DFT results

With r²SCAN-L, we obtain for CdGa2GeAs4 [I-42m] a volume per atom of 24 Å3/atom.